Crystal, System, Method, Remark, ΔG°(25 °C) [kJ/mol]
"aqueous conversion of [Fe(C2O4)2(H2O)2]²⁻ (octahedral, quintet, ligand bound by 4 carboxyl O) to [Fe(C2O4)2(H2O)]²⁻ (trigonal bipyramidal, quintet, ligand bound by 4 carboxyl O)", "balanced by liquid water; ligand, in any protonation state: oxalate", ωB97M-V/SMD//B3LYP-D4 with no outer waters, not checked against measurements, 8.6
"aqueous conversion of [Zn(C7H4O3)(H2O)4] (octahedral, singlet, ligand bound by 1 carboxyl O and 1 phenolic O) to [Zn(C7H5O3)(OH)(H2O)3] (trigonal bipyramidal, singlet, ligand bound by 1 carboxyl O, protonated at phenolic O)", "balanced by liquid water; ligand, in any protonation state: salicylate", ωB97M-V/SMD//B3LYP-D4 with 12 explicit outer waters and a learned potential's vibrations, not checked against measurements; unsure by about 10 kJ/mol; a structure keeps a stray imaginary mode, 0.0
"aqueous conversion of [VO2(C2H5NO2)2(H2O)]⁺ (trigonal bipyramidal, singlet, ligand bound by 2 carboxyl O, protonated at amine N ×2) to [VO2(C2H5NO2)2]⁺ (tetrahedral, singlet, ligand bound by 2 carboxyl O, protonated at amine N ×2)", "balanced by liquid water; ligand, in any protonation state: glycinate", PBE0-D3(BJ)/SMD//B3LYP-D4 with no outer waters, not checked against measurements, -9.3
"aqueous conversion of [TiCl5(H2O)]²⁻ (octahedral, doublet) to [TiCl5]²⁻ (trigonal bipyramidal, doublet)", stoichiometry completed with H₂O(l), PBE0-D3(BJ)/SMD//B3LYP-D4 with no outer waters, not checked against measurements, 6.4